Computed values

compound & space group & theory & result \\
\hline
triclinic Cl2 Fe5 O18 Te6 & P1, no. 1 & r2SCAN+U+rVV10 & electron band mass 17.00 m_0 \\
monoclinic Br6 Ce1 Sr1 & C2/m, no. 12 & DFT-HSE06 & calculated band gap 2.40 eV \\
Fe5Al3 & Im-3m & DFT-r2SCAN & relative change in magnetic moment per unit volumetric strain, (dM/M)/(dV/V) 0.86; B 136 GPa \\
triclinic Co1 O8 P2 Ti1 & P-1, no. 2 & r2SCAN+U & hole effective mass mh* at 17° from the (100) normal 47 m_0 \\